At the PET-OMat-S (machine-learned potential) level, Mg$_{2}$Pt$_{5}$As$_{2}$ (P4/mmm) (remark: doubtful: the cell is unstable against strain in DFT) shows an elastic constant C11 of 184.5 GPa, an elastic constant C12 of 79.85 GPa, an elastic constant C13 of 134.3 GPa, an elastic constant C33 of 180.9 GPa and an elastic constant C44 of 10.86 GPa. According to LDA, a sheet of Au$_{2}$SbF$_{8}$ (C2/m) (2L) (remark: doubtful) has a work function of 8.37 eV. According to r2SCAN, Ta4TiWMo10 (Cmmm, No. 65) has a volume of 16.1 Å³/atom. At the PET-OMat-S (machine-learned potential) level, Ge substituting for As in InAl2P2As (P63mc) (1 in 8) shows a substitution energy of 1.09 eV. According to PET-OMat-S (machine-learned potential), Mg$_{2}$LaZn$_{2}$ (I4/mmm) has an elastic constant C11 of 48.73 GPa, an elastic constant C12 of 57.18 GPa, an elastic constant C13 of 32.95 GPa, an elastic constant C33 of 86.50 GPa and an elastic constant C44 of 31.66 GPa. According to r2SCAN, the (001) face of Ti$_{5}$MnPt$_{6}$ (Immm) (thickness t = 17.6 Å) (remark: doubtful) has a magnetic moment of 0.55 μB/atom. According to LDA, the (010) face of Mg$_{2}$ZnO$_{3}$ (Cmmm) (thickness t = 19.1 Å) has a calculated smallest direct gap of 2.970 eV. At the r2SCAN level, the (11$\bar{2}$0) face of PtAu$_{2}$ (P$\bar{3}$m1) (thickness t = 4.3 Å) shows a density of states within about 0.2 eV of the Fermi level of 0.769 states/eV per atom.